DFT (PBE) predicts that white tin (tin) (biaxial ε_∥ = -1%, (001) plane) has a DOS near E_F (about ±0.2 eV) of 0.489 states/eV per atom, an average electron speed at the Fermi level of 12.45 10⁵ m/s and a mean in-plane normal stress in the tension-positive convention of -1.149 GPa.
DFT (r2SCAN) gives BeHgZnTe3 (Cm) a mass per unit volume of 6.405 g/cc, a mean nearest-neighbour distance of 2.552 Å, a lattice parameter along the a axis of 14.29 Å, a b of 4.290 Å, a unit-cell edge length c of 6.162 Å and a cell angle beta (conventional cell) of 115.5 °.